Computed values

TiW in Cmmm, +3% uniaxial strain along [010], other dimensions held by EAM (force field) → minimum optical phonon frequency ω$_{min}$ at the Γ point (imaginary modes negative) 76.60 cm^-1
monoclinic GaTaS2Se2 in Pm, no. 6 by PBE+D3(BJ) → heat of formation -0.7 eV per atom